formula, system, method, remark, result
reaction Ru(EtCp)* + O* → Ru(cyclo[C(CHCH3)CHCHCHCH])* + OH* on Ru(10-11), -, optB88-vdW//rev-vdW-DF2, this method puts whole depositions too far uphill, ΔE_rxn (species adsorbed separately) 0.26 eV
the reaction CHC* → CH* + C* on Al/Sc-terminated Al3Sc(111) precovered with 13.8 N per nm², 1.16 nm² cell, rev-vdW-DF2, "not checked against measurements; the surface itself rearranges; the layer rearranges into a lower form than its reference; the layer rearranges into a higher form than its reference, and a lower one may exist; an adsorbed state may be short-lived; an adsorbed atom has sunk below the surface; the layer has a lower arrangement that the search missed; the layer is metastable", ΔE_rxn (species adsorbed separately) 0.54 eV
"H-covered Si(001)-2×1, calculated in a cell of four dimers", "reaction H* + H* → H2(g) (recombinative desorption) at neighbouring atoms of two dimers in one row (Si-H and Si-H), 1.18 nm² slab cell", r2SCAN+rVV10, not checked against measurements, "E_rxn to fully separated products 2.31 eV; reaction energy, final state = products on the surface before desorption 2.27 eV; energy cost of desorbing the gaseous product from the surface 0.04 eV"
H-elimination step cyclo[CH2CH2CH2CH2CHCH]* → cyclo[CH2CH2CH2CHCHCH]* + H* on an Mo(111) slab, -, RPBE//rev-vdW-DF2, not checked against measurements, ΔE_rxn (species adsorbed separately) -0.32 eV
"amorphous-phase HfO2, θ(F) = 6.7 nm⁻²", "ligand transfer F* + NbCl5 → Cl* + NbFCl4, which hands Cl to a top Hf atom (originally bonded to 5 F and 1 O), lateral cell area of 1.19 nm²", rev-vdW-DF2//r2SCAN+rVV10, "not checked against measurements; one patch of a glass that a learned potential made; the ligand ends on another atom; the surface is metastable, as it has a lower form", reaction energy from the separated reactants to the separated products -0.03 eV; desorption energy of the gaseous reaction product 0.48 eV
Rh(211) surface reaction Rh(acac)3* → Rh(CH3C(O)CHC(CH2)O)(acac)2* + H*, acac: acetylacetonate, rev-vdW-DF2, this method puts whole depositions too far uphill, ΔE_rxn (species adsorbed separately) -1.73 eV
"bare α-quartz SiO2(0001), closed by siloxane bridges", "reaction SiMe3(NMe2) → SiMe3* + NMe2* (dissociative adsorption), 1.44 nm² slab cell", ωB97M-V//r2SCAN+rVV10, not checked against measurements; may be largely strain, "overall reaction energy, from the separated reactants to the product 2.75 eV"
elementary step W(CO)* + * → W* + CO* on W(110), -, optB88-vdW//rev-vdW-DF2, this method puts whole depositions too far uphill, ΔE_rxn (species adsorbed separately) 0.08 eV